crystal  symmetry  case  functional  remark  result
CuInSbS4  Imma  -  r2SCAN  -  density of states within about 0.4 eV of the Fermi level 0.283 states/eV per atom; shear modulus (Hill average) 30.30 GPa; Young's modulus (Hill average) 80.19 GPa; Poisson's ratio (Hill average) 0.323; longitudinal speed of sound in a polycrystal 4.929 km/s; transverse speed of sound in a polycrystal 2.519 km/s
NpCu4Al8  #139  -  HSE06  -  density of states within about 0.4 eV of the Fermi level 0.208 states/eV per atom; spin polarisation near the Fermi level 6.70 %; largest spin moment on one atom 3.695 μB
W6CoPtNi4  #38  -  HSE06  -  density of states within about 0.4 eV of the Fermi level 0.514 states/eV per atom
HfVSe3Te  #6  in the HfTaSe3Te lattice  HSE06  -  density of states within about 0.4 eV of the Fermi level 0.263 states/eV per atom; spin polarisation near the Fermi level 41.80 %; largest spin moment on one atom 1.811 μB
LaNiSb  #194  -  BEEF-vdW  -  density of states within about 0.4 eV of the Fermi level 0.563 states/eV per atom
Pd3Ge  #140  pressurized to 9 GPa  r2SCAN  doubtful: the average over energy may be far from the value at the Fermi level itself, and can even change the other way  density of states within about 0.4 eV of the Fermi level 0.286 states/eV per atom
MnRu4Pb3  #139  -  PBEsol  -  density of states within about 0.4 eV of the Fermi level 0.637 states/eV per atom; shear modulus (Hill average) 58.05 GPa; Young's modulus (Hill average) 156.9 GPa; highest zone-centre vibration of the computed cell 210.3 cm⁻¹; largest spin moment on one atom 3.492 μB; Poisson's ratio (Hill average) 0.351
Ag3TeSe4  #65  uniaxial strain ∥ [001]: +1%, transverse dimensions constant  r2SCAN  doubtful  density of states within about 0.4 eV of the Fermi level 0.449 states/eV per atom
Co2AlSi  #225  FM  r2SCAN  -  density of states within about 0.4 eV of the Fermi level 0.266 states/eV per atom; spin polarisation near the Fermi level 54.03 %; shear modulus (Hill average) 122.7 GPa; Young's modulus (Hill average) 310.4 GPa; elastic constant C11 347.2 GPa; elastic constant C12 157.3 GPa
Ga2Ge3S3Te3  R3m  -  r²SCAN+SOC  -  density of states within about 0.4 eV of the Fermi level 0.215 states/eV per atom
Nb3TiSi2Sn2  P-3m1  P-3m1 order with 5% unlike pairs  HSE06  -  density of states within about 0.4 eV of the Fermi level 0.397 states/eV per atom
MnNi5Zn6  #71  -  rMS-RPBEl  -  density of states within about 0.4 eV of the Fermi level 0.396 states/eV per atom; spin polarisation near the Fermi level -16.00 %; largest spin moment on one atom 3.538 μB
VSn3S4Te4  #156  -  r²SCAN+rVV10+SOC  -  density of states within about 0.4 eV of the Fermi level 0.376 states/eV per atom; largest spin moment on one atom 1.617 μB; largest orbital moment on one atom, in size 0.062 μB
CmPd3  #221  -  PBEsol  -  density of states within about 0.4 eV of the Fermi level 0.610 states/eV per atom; largest spin moment on one atom 6.611 μB
Cr3S4  #148  pressurized to 8 GPa  mBEEF  -  density of states within about 0.4 eV of the Fermi level 0.549 states/eV per atom
Sc3RhGaAl2SnGe  #44  -  PBEsol  -  density of states within about 0.4 eV of the Fermi level 0.359 states/eV per atom; energy relative to the Pm order 6.451 meV/atom